{"formula": "GaAlSe3", "sg": "No. 8", "xc": "PBE+D3(BJ)", "remark": "doubtful: it includes the strain energy of another functional's geometry", "heat of formation [eV atom⁻¹]": -0.6}
{"formula": "Cr3InN", "sg": "No. 221", "xc": "PBEsol", "heat of formation [eV atom⁻¹]": -0.2}